## sapphire (aluminium oxide), Si at the Al position next to an Al monovacancy, defect charge of -2
DFT-r2SCAN results
remark: such values missed their lab check
initial-state O 1s core-level binding-energy shift relative to the perfect crystal, averaged over 3 atoms 1.7 Å from the defect center: -0.84 eV
initial-state O 1s core-level binding-energy shift relative to the perfect crystal, averaged over 3 atoms 2.6 Å from the defect center: -0.86 eV
initial-state O 1s core-level binding-energy shift relative to the perfect crystal, averaged over 3 atoms 2.7 Å from the defect center: -1.02 eV
initial-state O 1s core-level binding-energy shift relative to the perfect crystal, averaged over 3 atoms 4.6 Å from the defect center: -0.41 eV
initial-state O 1s core-level binding-energy shift relative to the perfect crystal, averaged over 3 atoms 4.7 Å from the defect center: -1.87 eV

## amorphous Ga2O3, Ga atom (neighbours O at 1.92, 1.92, 1.97 and 1.99 Å; nearest metal Ga at 2.95 Å; 1.7 Å from the defect) with the most spin in its sphere at an O vacancy (charge +1; the missing O was bonded to 3 Ga; nearest metals Ga at 1.7 Å, Ga at 1.9 Å, Ga at 2.0 Å, Ga at 3.1 Å and Ga at 3.4 Å)
LAK on r²SCAN geometries results
remark: not checked against measurements; a learned potential made the glass; the isotropic part lacks core polarization; this form is never the stable one in HSE06
isotropic ⁶⁹Ga hyperfine interaction A_iso: 2035 MHz
principal value of A(⁶⁹Ga) with the smallest magnitude: 1981 MHz
principal ⁶⁹Ga HFCC (middle in magnitude): 1983 MHz
principal ⁶⁹Ga hyperfine coupling constant of largest magnitude: 2141 MHz

## solid Al2(OSiMe3)2Cl4, 2 formula units per primitive cell of the P21/c molecular crystal
PBE0-D4//rev-vdW-DF2 results
remark: the same calculation in rev-vdW-DF2 missed its lab check on differences between like compounds; melting and decomposition are ignored; this method overstates metal-organics' vapor pressures, on average over tenfold
base-10 logarithm of the vapor pressure in Pa at 25 °C: -0.4
base-10 logarithm of the vapor pressure in Pa at 50 °C: 1.0
base-10 logarithm of the vapor pressure in Pa at 100 °C: 3.2
base-10 logarithm of the vapor pressure in Pa at 150 °C: 4.8
equilibrium sublimation temperature at p = 1 Torr: 348 K

## appearance of F⁺ from gaseous MoF2Cl4 under electron impact (co-products: MoFCl4 + 2 e⁻)
PBE0-D3(BJ)//ωB97X-D3(BJ) results
remark: not checked against measurements
thermochemical threshold at 0 K: 20.24 eV

## wurtzite Al0.75Sc0.25N containing 8.33 at.% lanthanum relative to total cations, (0001) film, equibiaxial strain +2%, one SQS realization, cell contents Al32Sc12La4N48
DFT-r2SCAN results
remark: the same calculation in r2SCAN+rVV10 missed its lab check
electromechanical coupling factor kt²: 20.2 %

## gas-phase dissociative ionization e⁻ + SiEt(OMe)2 → SiEt(OMe) + OCH3⁺ (rearranged) + 2 e⁻
ωB97M-V//ωB97X-D3(BJ) results
remark: not checked against measurements
thermochemical threshold at 0 K: 10.35 eV

## diamond-cubic germanium, substitutional Mo, total magnetic moment 2 μB for q = 0 and 1 μB for q = -1
DFT-HSE06 results
remark: the spin is unsure
mass-weighted lattice relaxation ΔQ between the 0 and -1 charge states: 1.16 amu^½ Å
maximum displacement of any atom between the q = 0 and q = -1 geometries: 0.05 Å

## β-trisilicon tetranitride [#176], Sb at the Si position, charge +1, atom: N with 2 Si at 1.73 to 1.74 Å and 1 Sb at 1.93 Å, 1.9 Å from the defect
PBEsol ΔSCF on r²SCAN geometries results
remark: such values missed their lab check
N 1s XPS chemical shift vs. the equivalent site in the defect-free crystal: 0.88 eV
N 1s BE shift referenced to the mean over N sites in the pristine host: 0.97 eV